Simulation summary

Crystal & Space group & Case & Functional & Remark & Result \\
\hline
intermetallic Nb$_{2}$PdPt$_{5}$ & No. 21 & - & GGA-PBEsol & - & bulk modulus 274 GPa \\
beryllium gallium aluminum selenide BeGaAlSe$_{4}$ & No. 82 & (001) biaxial strain, ε = -1.6% & r2SCAN+D3(BJ) & - & volume 22 Å³/atom \\
BaRh2Si & R-3m & - & GGA-PBEsol & - & density of states within about 0.2 eV of the Fermi level 0.464 states/eV per atom; mean Fermi velocity 4.369 10⁵ m/s; shear modulus (Hill average) 24.69 GPa; Young's modulus (Hill average) 66.43 GPa; elastic constant C11 140.9 GPa; elastic constant C12 55.67 GPa \\
hexagonal close-packed Mg & - & - & r2SCAN+D3(BJ) & - & density of states within about 0.2 eV of the Fermi level 0.350 states/eV per atom; mean Fermi velocity 9.304 10⁵ m/s; Drude plasma energy (mean over directions) 7.320 eV; Drude plasma energy (in the basal plane) 7.181 eV; Drude plasma energy (along c) 7.590 eV; resistivity times mean free path, ρλ (mean over directions) 10.49 10⁻¹⁶ Ω m² \\
La$_{4}$GeP & No. 123 & - & GGA-PBEsol & - & density of states within about 0.2 eV of the Fermi level 0.814 states/eV per atom; shear modulus (Hill average) 14.05 GPa; Young's modulus (Hill average) 39.00 GPa; elastic constant C11 76.31 GPa; elastic constant C12 49.00 GPa; elastic constant C13 48.20 GPa \\
ZnAt$_{2}$ & No. 15 & - & rVV10 & doubtful: it relaxed to a cell whose proportions differ from the given one's by over 8% & highest zone-centre vibration of the computed cell 172.8 cm⁻¹ \\
Mg2Li & C2/c & - & LDA & - & density of states within about 0.2 eV of the Fermi level 0.445 states/eV per atom \\
InZn2 & C2/m & - & GGA-PBEsol & - & density of states within about 0.2 eV of the Fermi level 0.287 states/eV per atom \\
tin selenide SnSe & No. 156 & +2.4% equibiaxial strain in (0001), other strain components zero & rVV10 & doubtful: it relaxed to a cell whose proportions differ from the given one's by over 8% & lowest optical phonon at the zone centre (negative if imaginary) 124.1 cm⁻¹ \\
tungsten silicide WSi$_{2}$ & No. 70 & - & GGA-PBEsol & - & density of states within about 0.4 eV of the Fermi level 0.314 states/eV per atom; highest zone-centre vibration of the computed cell 429.2 cm⁻¹ \\
TaRu2In & Fm-3m & - & GGA-PBEsol & - & calculated band gap 0.0 eV \\
tantalum vanadium nitride Ta$_{5}$VN$_{6}$ & No. 174 & - & GGA-PBEsol & without LO-TO splitting & highest zone-center phonon frequency 725 cm-1 \\
Ga$_{4}$N$_{3}$As & No. 156 & (10$\bar{1}$0) biaxial strain, ε = +3% & r2SCAN+D3(BJ)-ATM & - & calculated band gap 0.0 eV \\
SrBaSeSO$_{8}$ & No. 156 & - & LDA & - & calculated band gap 4.1 eV \\
Si$_{2}$Ge$_{3}$C & No. 44 & (001) biaxial strain, ε = +1% & GFN1-xTB (tight binding) & - & lowest optical phonon at the zone centre (negative if imaginary) 76.14 cm⁻¹ \\
InGa2 & I4/mmm & - & rMS-RPBEl & - & density of states within about 0.2 eV of the Fermi level 0.367 states/eV per atom; mean Fermi velocity 12.06 10⁵ m/s \\
TaNbNi & Fmmm & - & HSE06 & - & calculated band gap 0.0 eV \\
V$_{3}$TaC$_{2}$N$_{2}$ & No. 156 & - & rev-vdW-DF2 & doubtful: it includes the strain energy of another functional's geometry & formation energy -0.7 eV/atom \\
Pb$_{2}$SrBr$_{5}$Cl & No. 8 & - & r²SCAN & - & calculated smallest direct gap 3.830 eV \\
ordered Ta$_{0.5}$Nb$_{0.5}$SiC$_{2}$ & No. 156 & - & GGA-PBEsol & - & volume 12 Å³/atom \\
potassium silver bismuth phosphide K$_{3}$Ag$_{3}$BiP & No. 160 & - & vdW-DF3-opt2 & - & calculated band gap 1.1 eV \\
ordered Cd$_{0.2}$Zn$_{0.8}$S$_{0.2}$Se$_{0.8}$ & No. 119 & - & WC & without LO-TO splitting & highest zone-center phonon frequency 305 cm-1 \\
ordered Sr$_{0.5}$Ca$_{0.5}$O$_{2}$ & No. 13 & - & LDA & - & mean electron effective mass 1.10 m_e \\
bismuth oxide Bi$_{4}$O$_{7}$ & No. 2 & (001) biaxial strain, ε = +1% & r²SCAN & - & longest distance from O to its first shell of neighbours 2.659 Å \\
Sn$_{3}$HfSSe$_{7}$ & No. 156 & - & LDA & - & hole mass (harmonic mean over directions) 0.272 m_e \\
ordered In$_{0.25}$Ga$_{0.5}$Al$_{0.25}$P & No. 121 & - & r²SCAN & - & volume 22 Å³/atom \\
Ru$_{2}$Mo$_{2}$CN & No. 6 & - & GGA-PBEsol & - & formation energy 0.0 eV/atom \\
AgBaAsSe$_{3}$ & No. 11 & - & SevenNet-l3i5 (machine-learned potential) & - & lowest optical phonon at the zone centre (negative if imaginary) -83.84 cm⁻¹ \\
intermetallic Co$_{4}$Ni & No. 87 & - & PET-OMat-S (machine-learned potential) & - & shear modulus (Hill average) 94.83 GPa; Young's modulus (Hill average) 239.6 GPa; elastic constant C11 274.7 GPa; elastic constant C12 104.3 GPa; elastic constant C13 130.3 GPa; elastic constant C33 240.1 GPa \\
AuKICl & No. 160 & - & GGA-PBEsol & - & mean electron effective mass 0.58 m_e \\
potassium tin lead fluoride K$_{2}$SnPbF$_{6}$ & No. 6 & - & GGA-PBEsol & doubtful & mean electron effective mass 0.88 m_e \\
Au$_{2}$GeTe$_{3}$ & No. 36 & - & vdW-DF-cx & doubtful: the cells may differ in a second way, such as a distortion that only some of them made, so their differences needn't come from the stated change & volume 31 Å³/atom \\